| formula | symmetry | system | method | result |
|---|---|---|---|---|
| Sr2GaNbO6 | I4/m | - | r2SCAN+U | mean atomic volume 12.3 Å³/atom |
| Ba3Al3Si2 | Cmcm | - | r²SCAN | K0 40 GPa |
| Ni3 Si6 U2 | Cmmm, #65 | - | r²SCAN | maximum atomic magnetic moment μ_max 2.20 μB; saturation magnetization 0.00 T; absolute DOS spin polarization at EF 0.00 % |
| Co1 Ge4 Mn1 | I4/m, #87 | (211) slab | r²SCAN | surface formation energy 0.88 J/m2 |